Calculated properties

At the r²SCAN+rVV10 level, Al5PAsSb3 [R3m] shows a heat of formation of -0.35 eV per atom.
At the r²SCAN+rVV10 level, Ta4CoCuAl4 [Amm2] (remark: doubtful: it includes the strain energy of another functional's geometry) shows a heat of formation of -0.26 eV per atom.
According to DFT-r2SCAN, KLaBaF6 [P3] (remark: doubtful) has a heat of formation of -4.08 eV per atom.
At the PET-OMAD-S (machine-learned potential) level, TiPtCu [P-6m2] shows a heat of formation of -0.53 eV per atom.
According to DFT-HSE06, Cd2Hg2Zn3Te7 [R3m] has a heat of formation of -0.50 eV per atom.
According to DFT-r2SCAN, Zn3CdSe4 [P-43m] has a heat of formation of -0.81 eV per atom.
At the PET-OMat-S (machine-learned potential) level, Cr₇Nb [#139] shows a heat of formation of 0.07 eV per atom.
At the DFT-PBEsol level, Al₂AsP [#12] shows a heat of formation of -0.23 eV per atom.
According to MS2, Al₄Cu₂NiPt [#47] has a heat of formation of -0.53 eV per atom.
According to AM05, F₆FeMg [#148] (remark: doubtful) has a heat of formation of -2.50 eV per atom.
At the MACE-MPA-0 (machine-learned potential) level, CaCuGe₂Ru [#119] shows a heat of formation of -0.39 eV per atom.
According to DFT-PBEsol, LuAl2Ga2N5 [R3m] has a heat of formation of -1.03 eV per atom.